When the V-W-Mo compound V₄W₄Mo (I4/mmm, no. 139) is calculated with r²SCAN, the interband contribution to ε_2 at 0.5 eV is 73, the interband contribution to ε_2 at 0.75 eV is 45, the interband contribution to ε_2 at 1 eV is 34, the interband contribution to ε_2 at 1.25 eV is 32, the interband contribution to ε_2 at 1.5 eV is 31 and the interband contribution to ε_2 at 2 eV is 24. We ran r²SCAN on the Sr-Zn-Al compound SrZnAl₃ (I4̄m2, no. 119) and found that its interband contribution to ε_2 at 0.5 eV is 29, its interband contribution to ε_2 at 0.75 eV is 40, its interband contribution to ε_2 at 1 eV is 24, its interband contribution to ε_2 at 1.25 eV is 19, its interband contribution to ε_2 at 1.5 eV is 19 and its interband contribution to ε_2 at 2 eV is 29. We ran r²SCAN on Y₃NS₂ (P3̄m1, no. 164) and found that its interband contribution to ε_2 at 0.5 eV is 69, its interband contribution to ε_2 at 0.75 eV is 24, its interband contribution to ε_2 at 1 eV is 7.8, its interband contribution to ε_2 at 1.25 eV is 3.7, its interband contribution to ε_2 at 1.5 eV is 2.0 and its interband contribution to ε_2 at 2 eV is 1.4. When the Hf-Zn compound Hf₅Zn (P4/mmm, no. 123) is calculated with r²SCAN, the interband contribution to ε_2 at 0.5 eV is 47, the interband contribution to ε_2 at 0.75 eV is 46, the interband contribution to ε_2 at 1 eV is 35, the interband contribution to ε_2 at 1.25 eV is 25, the interband contribution to ε_2 at 1.5 eV is 22 and the interband contribution to ε_2 at 2 eV is 17. We ran r²SCAN on the Ba-Ag-In compound BaAg₆In₆ (Immm, no. 71) and found that its interband contribution to ε_2 at 3 eV is 8.9 and its interband contribution to ε_2 at 5 eV is 3.2. We ran r²SCAN on Mn₆Si₂B (P6̄2m, no. 189) and found that its interband contribution to ε_2 at 3 eV is 12 and its interband contribution to ε_2 at 5 eV is 7.8. When the Ta-Nb-Fe compound TaNbFe (I4mm, no. 107) is calculated with r²SCAN, the interband contribution to ε_2 at 0.5 eV is 55, the interband contribution to ε_2 at 0.75 eV is 41, the interband contribution to ε_2 at 1 eV is 43, the interband contribution to ε_2 at 1.25 eV is 45, the interband contribution to ε_2 at 1.5 eV is 40 and the interband contribution to ε_2 at 2 eV is 29. We ran r²SCAN on the Mg-Ag-In compound MgAg₈In₂ (C2/m, no. 12) and found that its interband contribution to ε_2 at 3 eV is 5.9 and its interband contribution to ε_2 at 5 eV is 2.9. We ran r²SCAN on Y6PdAs2Se3 (C2/m) and found that its interband contribution to ε_2 at 3 eV is 6.2 and its interband contribution to ε_2 at 5 eV is 7.8. When the Sr-Ir-Al compound SrIr₂Al₂ (P4/nmm, no. 129) is calculated with r²SCAN, the interband contribution to ε_2 at 3 eV is 13 and the interband contribution to ε_2 at 5 eV is 4.7. When the Zr-Pt-Bi compound Zr₂Pt₂Bi (P4/mbm, no. 127) is calculated with r²SCAN, the interband contribution to ε_2 at 3 eV is 16 and the interband contribution to ε_2 at 5 eV is 11. We ran r²SCAN on YGe (yttrium germanide) (Pnma, no. 62) and found that its interband contribution to ε_2 at 0.5 eV is 12, its interband contribution to ε_2 at 0.75 eV is 22, its interband contribution to ε_2 at 1 eV is 26, its interband contribution to ε_2 at 1.25 eV is 14, its interband contribution to ε_2 at 1.5 eV is 11 and its interband contribution to ε_2 at 2 eV is 13. We ran r²SCAN on the Mg-Rh-Pt compound Mg₆Rh₅Pt (Immm, no. 71) and found that its interband contribution to ε_2 at 0.5 eV is 38, its interband contribution to ε_2 at 0.75 eV is 22, its interband contribution to ε_2 at 1 eV is 14, its interband contribution to ε_2 at 1.25 eV is 9.6, its interband contribution to ε_2 at 1.5 eV is 10 and its interband contribution to ε_2 at 2 eV is 13. When FrRb₂As (francium rubidium arsenide) (Cmcm, no. 63) is calculated with r²SCAN+rVV10, the interband contribution to ε_2 at 3 eV is 4.5 and the interband contribution to ε_2 at 5 eV is 2.6. When Pd₁₅Sn₄Te (palladium tin telluride) (P4/mmm, no. 123) is calculated with r²SCAN, the interband contribution to ε_2 at 0.5 eV is 40, the interband contribution to ε_2 at 0.75 eV is 42, the interband contribution to ε_2 at 1 eV is 53, the interband contribution to ε_2 at 1.25 eV is 51, the interband contribution to ε_2 at 1.5 eV is 42 and the interband contribution to ε_2 at 2 eV is 33. When the Ti-V-Mo-Rh compound TiVMoRh (P4mm, no. 99) is calculated with r²SCAN, the interband contribution to ε_2 at 3 eV is 22 and the interband contribution to ε_2 at 5 eV is 12. When the Mg-Cu-Zn compound Mg₂Cu₂Zn (Immm, no. 71) is calculated with r²SCAN, the interband contribution to ε_2 at 3 eV is 6.7 and the interband contribution to ε_2 at 5 eV is 3.0. We ran r²SCAN on the La-Mg-Cu-Ag compound LaMgCuAg (F4̄3m, no. 216) and found that its interband contribution to ε_2 at 0.5 eV is 29, its interband contribution to ε_2 at 0.75 eV is 30, its interband contribution to ε_2 at 1 eV is 27, its interband contribution to ε_2 at 1.25 eV is 18, its interband contribution to ε_2 at 1.5 eV is 20 and its interband contribution to ε_2 at 2 eV is 15. We ran r²SCAN on the Ba-Zn compound Ba₄Zn (Pm3̄m, no. 221) and found that its interband contribution to ε_2 at 3 eV is 2.7 and its interband contribution to ε_2 at 5 eV is 2.5. When the Zn-Ga-Al compound Zn₃Ga₃Al (R3̄, no. 148) is calculated with r²SCAN, the interband contribution to ε_2 at 0.5 eV is 259, the interband contribution to ε_2 at 0.75 eV is 103, the interband contribution to ε_2 at 1 eV is 52, the interband contribution to ε_2 at 1.25 eV is 38, the interband contribution to ε_2 at 1.5 eV is 36 and the interband contribution to ε_2 at 2 eV is 23. When HfRuB₄ (hafnium ruthenium boride) (Cmmm, no. 65) is calculated with r²SCAN, the interband contribution to ε_2 at 0.5 eV is 37, the interband contribution to ε_2 at 0.75 eV is 28, the interband contribution to ε_2 at 1 eV is 27, the interband contribution to ε_2 at 1.25 eV is 25, the interband contribution to ε_2 at 1.5 eV is 20 and the interband contribution to ε_2 at 2 eV is 19. We ran r²SCAN on the Nb-Mo compound Nb₅Mo₄ (I4/mmm, no. 139) and found that its interband contribution to ε_2 at 0.5 eV is 70, its interband contribution to ε_2 at 0.75 eV is 58, its interband contribution to ε_2 at 1 eV is 43, its interband contribution to ε_2 at 1.25 eV is 31, its interband contribution to ε_2 at 1.5 eV is 27 and its interband contribution to ε_2 at 2 eV is 25. We ran r²SCAN on HfZr₂NiAu₂Al₃ (Amm2, no. 38) and found that its interband contribution to ε_2 at 0.5 eV is 37, its interband contribution to ε_2 at 0.75 eV is 49, its interband contribution to ε_2 at 1 eV is 48, its interband contribution to ε_2 at 1.25 eV is 35, its interband contribution to ε_2 at 1.5 eV is 24 and its interband contribution to ε_2 at 2 eV is 23. We ran r²SCAN on Sc4Ni2CuAg (R-3m) and found that its interband contribution to ε_2 at 0.5 eV is 46, its interband contribution to ε_2 at 0.75 eV is 18, its interband contribution to ε_2 at 1 eV is 8.6, its interband contribution to ε_2 at 1.25 eV is 4.7, its interband contribution to ε_2 at 1.5 eV is 4.9 and its interband contribution to ε_2 at 2 eV is 8.4.